Calculated properties

compound	system	theory	transition-state interatomic distance of the Ga–P bond made in the reaction [angstrom]	transition-state interatomic distance of the Ga–H bond made in the reaction [angstrom]	d(P–H) at the TS (bond cleaved) [angstrom]	lower bound on the size of the imaginary frequency along the reaction coordinate at the TS [cm^-1]
H-passivated GaP(001) with a 2×2 reconstruction	reaction GaCH3(g) + H* → GaH(CH3)* (insertion in a surface bond) at a surface P atom, one H atom per surface dimer, 1.18 nm² supercell	r²SCAN+rVV10	3.24	1.75	1.73	462